Simulation summary

cubic SrEuZrTiO6 [F-43m] / r2SCAN / lightness (L*) 46 / redness (a*) -1 / CIELAB b* -5 / colour coordinate C* (CIELAB) 5
cubic Mo3Ru2N [P4132] / r2SCAN / lightness (L*) 85 / redness (a*) 0.00 / CIELAB b* 1 / colour coordinate C* (CIELAB) 1
tetragonal EuYTl2 [P4/mmm] / r2SCAN / lightness (L*) 83 / redness (a*) -2 / CIELAB b* 3 / colour coordinate C* (CIELAB) 3
hexagonal SrPd2Al [P63/mmc] / r2SCAN / lightness (L*) 77 / redness (a*) 6 / CIELAB b* 13 / colour coordinate C* (CIELAB) 14
rhombohedral YCuAu4Ga2 [R-3m] / r2SCAN / lightness (L*) 84 / redness (a*) 7 / CIELAB b* 8 / colour coordinate C* (CIELAB) 10
tetragonal LaIr2P2 [I4/mmm] / r2SCAN / lightness (L*) 74 / redness (a*) 0.00 / CIELAB b* 9 / colour coordinate C* (CIELAB) 9
VWMo [I4mm] / r2SCAN / lightness (L*) 80 / redness (a*) 2 / CIELAB b* -2 / colour coordinate C* (CIELAB) 3
tetragonal Ni2Rh5Pt [I4/mmm] / r2SCAN / lightness (L*) 90 / redness (a*) 1 / CIELAB b* 2 / colour coordinate C* (CIELAB) 2
hexagonal K4MgCdSn2 [P-6m2] / r2SCAN / lightness (L*) 75 / redness (a*) 1 / CIELAB b* -2 / colour coordinate C* (CIELAB) 2
BaMgGe2 [Pnma] / r2SCAN / lightness (L*) 72 / redness (a*) 0.00 / CIELAB b* -6 / colour coordinate C* (CIELAB) 6
orthorhombic CaIrSn2 [Cmcm] / r2SCAN / lightness (L*) 74 / redness (a*) -2 / CIELAB b* 1 / colour coordinate C* (CIELAB) 2
tetragonal ThIrBC [P4/nmm] / r2SCAN / lightness (L*) 73 / redness (a*) 0.00 / CIELAB b* 0.00 / colour coordinate C* (CIELAB) 0.00
orthorhombic CaNi5Al7 [Imm2] / r2SCAN / lightness (L*) 76 / redness (a*) 4 / CIELAB b* 3 / colour coordinate C* (CIELAB) 5
orthorhombic Pd4PtCu3 [Immm] / r2SCAN / lightness (L*) 85 / redness (a*) 0.00 / CIELAB b* 6 / colour coordinate C* (CIELAB) 6
Pd7Te [Fm-3m] / r2SCAN / lightness (L*) 85 / redness (a*) -2 / CIELAB b* 7 / colour coordinate C* (CIELAB) 7
tetragonal Ti2PdAu [P4/mmm] / r2SCAN / lightness (L*) 76 / redness (a*) 2 / CIELAB b* 2 / colour coordinate C* (CIELAB) 3
orthorhombic TaCoPd [Cmcm] / r2SCAN / lightness (L*) 78 / redness (a*) 1 / CIELAB b* 0.00 / colour coordinate C* (CIELAB) 1
NiSnGe [F-43m] / r2SCAN / lightness (L*) 84 / redness (a*) 1 / CIELAB b* 8 / colour coordinate C* (CIELAB) 8
tetragonal Sr2MgZn3Si4 [P-4m2] / r2SCAN / lightness (L*) 73 / redness (a*) 1 / CIELAB b* -8 / colour coordinate C* (CIELAB) 8
tetragonal Co2Rh4GaAl [P4/mmm] / r2SCAN / lightness (L*) 80 / redness (a*) 0.00 / CIELAB b* -1 / colour coordinate C* (CIELAB) 1
monoclinic ordered ScSn0.5Ge0.5 [P21/m] / r2SCAN / lightness (L*) 73 / redness (a*) 2 / CIELAB b* -1 / colour coordinate C* (CIELAB) 2
tetragonal Rh2PdSn [I4/mmm] / r2SCAN / lightness (L*) 83 / redness (a*) 0.00 / CIELAB b* 8 / colour coordinate C* (CIELAB) 8
tetragonal NiAu6Zn [P4/mmm] / r2SCAN / lightness (L*) 84 / redness (a*) 3 / CIELAB b* 10 / colour coordinate C* (CIELAB) 10
NbPd2Te3 [P21/m] / r2SCAN+rVV10 / lightness (L*) 73 / redness (a*) 0.00 / CIELAB b* -1 / colour coordinate C* (CIELAB) 1
Y4AlSe2 [Cmcm] / r2SCAN+rVV10 / lightness (L*) 71 / redness (a*) 1 / CIELAB b* 2 / colour coordinate C* (CIELAB) 2
orthorhombic TbVB4 [Pbam] / r2SCAN / lightness (L*) 74 / redness (a*) 0.00 / CIELAB b* 1 / colour coordinate C* (CIELAB) 1
orthorhombic TaNb2W3Mo6 [Immm] / r2SCAN / lightness (L*) 78 / redness (a*) 3 / CIELAB b* -2 / colour coordinate C* (CIELAB) 4
tetragonal Ni9Ga2Te [P4/mmm] / r2SCAN / lightness (L*) 85 / redness (a*) -2 / CIELAB b* 8 / colour coordinate C* (CIELAB) 8
hexagonal ThRh2Ga [P63/mmc] / r2SCAN / lightness (L*) 78 / redness (a*) -4 / CIELAB b* 3 / colour coordinate C* (CIELAB) 5
ZrPt4In [Cmcm] / r2SCAN / lightness (L*) 78 / redness (a*) 2 / CIELAB b* -2 / colour coordinate C* (CIELAB) 3
tetragonal BaPd2GeSe4 [I-42m] / r2SCAN+rVV10 / lightness (L*) 61 / redness (a*) -2 / CIELAB b* 10 / colour coordinate C* (CIELAB) 10
cubic Fr2NaCdF6 [Fm-3m] / r2SCAN / lightness (L*) 50 / redness (a*) 2 / CIELAB b* 69 / colour coordinate C* (CIELAB) 69